Computed values

Compound & Case & Theory & Remark & d(C–H) [Å] & d(C–O) [Å] & C–C bond length [Å] & Height z (z = 0 at the top heavy atom of the adsorbate-free surface) [Å] \\
\hline
α-cristobalite SiO$_2$ (101) with silanol number α$_{OH}$ = 4.9 nm⁻² (single silanols) & C atom (in C4H11O3Si; bonded to 2 H, O and C; one of 2 alike) of the adsorbed product of the step O-Si(OEt)3* + H2O → O-Si(OH)(OEt)2* + EtOH (earlier: Si(OEt)4 binds at O-H and loses OEt as EtOH), surface coverage 0.61 nm⁻² & r2SCAN+rVV10 & the product may have lower forms & 1.09 & 1.44 & 1.51 & 1.9 \\